r2SCAN+rVV10 run on (CO₂)(Br₂) in P2₁/c finished: heat of formation = -0.78 eV per atom
r²SCAN run on Mg₃Ag₈In₅ in Pm-3m, no spin finished: heat of formation = -0.10 eV per atom
r2SCAN+rVV10 run on MgUF6 in R-3 finished: heat of formation = -3.91 eV per atom
PBE0 run on K2ThF6 in I4/mmm finished: heat of formation = -3.64 eV per atom
r²SCAN run on V₃Mo₂O₁₂ in P-1 finished: heat of formation = -2.31 eV per atom
vdW-DF3-opt2 run on LaSbSe in Pnma finished: heat of formation = -1.44 eV per atom
r²SCAN run on GdMgAl₄ in F-43m finished: heat of formation = -0.26 eV per atom
r2SCAN+rVV10 run on wolframite nickel tungsten oxide finished: heat of formation = -2.03 eV per atom [measured: formation enthalpy = -270.9 kcal/mol, or -1.958 eV/atom (298 K)]
r²SCAN run on Zr₃Ru₃SiAs₂ in P-62m finished: heat of formation = -1.02 eV per atom
GGA-PBE run on Ti₃Ni₇Al₅ in R3m finished: heat of formation = -0.56 eV per atom
r2SCAN+rVV10 run on CoRe₂O₈ in C2/m finished: heat of formation = -1.67 eV per atom
r²SCAN run on ZrBe₂ in P4₂/mmc finished: heat of formation = -0.14 eV per atom